With PBEsol+DMFT, we obtain for Ag_Pt in Co2FeNi4Pt in P4/mmm, no. 123 (on 1 of 4 sublattice sites) a highest long-lived on-site d-electron moment in the paramagnetic (PM) phase of 2.507 μ_B and a maximum equal-time d-shell moment of 2.749 μ_B.
Calculations on Ge_Ni in MgNi2O4 in Cmcm, no. 63 (on 1 of 12 sublattice sites) with PBEsol+DMFT yield a highest long-lived on-site d-electron moment in the paramagnetic (PM) phase of 1.653 μ_B and a maximum equal-time d-shell moment of 1.773 μ_B.
With PBEsol+DMFT, we obtain for Ga_Ge in AgCaGeNi in P4/nmm, no. 129 (on 1 of 8 sublattice sites) a highest long-lived on-site d-electron moment in the paramagnetic (PM) phase of 0.076 μ_B and a maximum equal-time d-shell moment of 0.978 μ_B.
With PBEsol+DMFT, we obtain for Co_Al in AlCuPt2 in P4/mmm, no. 123 (on 1 of 8 sublattice sites) a highest long-lived on-site d-electron moment in the paramagnetic (PM) phase of 1.888 μ_B and a maximum equal-time d-shell moment of 1.993 μ_B.